Simulation summary

With GGA-PBE, we obtain for ordered Sn0.1Si0.4Ge0.5 (Cm) an a of 13.38 angstrom, a unit-cell parameter b of 4.036 angstrom, a length of lattice vector c of 9.896 angstrom, a ρ of 4.236 g cm⁻³, a ⟨dNN⟩ of 2.442 angstrom and a β (conventional cell) of 119.4 deg.